Calculated properties

[AM05] cubic SrCuTiH6 in F-43m: DOS within ~0.2 eV of EF = 0.829 states/eV per atom, spin polarisation in the vicinity of the Fermi level = 85.50 %, highest spin magnetic moment among all atomic sites = 0.842 Bohr magnetons
[hybrid DFT (HSE06)] hexagonal HfZrSbP in P-6m2: DOS within ~0.2 eV of EF = 0.192 states/eV per atom, shear modulus (VRH average) = 76.08 GPa, E_VRH = 190.5 GPa, C11 = 192.8 GPa, C12 = 81.66 GPa, C13 = 97.64 GPa